Pr2Te4O11 in C2/c, (001) surface plane
functional: r2SCAN
remark: 4f levels left out
depth of the conduction band minimum below the vacuum level in semilocal DFT: 1.82 eV
E_vac − E_VBM (semilocal DFT): 5.76 eV